Calculated properties

Compound	Case	Functional	Result
water-solvated [CrF(OH)2(H2O)3] complex	octahedral, quartet	B3LYP-D4/C-PCM with no outer waters	internuclear distance between the most positively charged H and the O bonded to it 0.972 Å; zero point energy E_ZP 267.5 kJ mol⁻¹; coordination number of Cr 6
dication [Ce(NO3)(H2O)8]²⁺ in water	capped square antiprismatic, doublet, ligand bound by 1 O; ligand, in any protonation state: nitrate	B3LYP-D4/C-PCM with no outer waters	internuclear distance between the most positively charged H and the O bonded to it 0.970 Å; zero point energy E_ZP 545.2 kJ mol⁻¹; coordination number of Ce 9
water-solvated [Au(OH)3(H2O)] complex	square planar, singlet	B3LYP-D4/C-PCM with no outer waters	internuclear distance between the most positively charged H and the O bonded to it 0.976 Å; zero point energy E_ZP 169.8 kJ mol⁻¹; coordination number of Au 4
[Pd(NO3)(H2O)3]⁺ cation in water	square planar, singlet, ligand bound by 1 O; ligand, in any protonation state: nitrate	B3LYP-D4/C-PCM with no outer waters	internuclear distance between the most positively charged H and the O bonded to it 0.975 Å; zero point energy E_ZP 244.6 kJ mol⁻¹; coordination number of Pd 4
monoanion [SbF4(H2O)]⁻ in water solution	distorted square pyramidal, singlet	B3LYP-D4/C-PCM with no outer waters	internuclear distance between the most positively charged H and the O bonded to it 0.971 Å; zero point energy E_ZP 76.2 kJ mol⁻¹; coordination number of Sb 5
[Bi(NH3)(H2O)7]3+ in water	dodecahedral, singlet	B3LYP-D4/C-PCM with no outer waters	internuclear distance between the most positively charged H and the O bonded to it 0.972 Å; zero point energy E_ZP 543.4 kJ mol⁻¹; coordination number of Bi 8
dication [Ni(C5H5N)(H2O)5]²⁺ in water	octahedral, triplet, ligand bound by 1 ring N; ligand, in any protonation state: pyridine	B3LYP-D4/C-PCM with no outer waters	internuclear distance between the most positively charged H and the O bonded to it 0.971 Å; zero point energy E_ZP 565.6 kJ mol⁻¹; coordination number of Ni 6
aqueous [Ga(H2O)6]³⁺	octahedral, singlet	B3LYP-D4/C-PCM with no outer waters	internuclear distance between the most positively charged H and the O bonded to it 0.974 Å; zero point energy E_ZP 399.4 kJ mol⁻¹; coordination number of Ga 6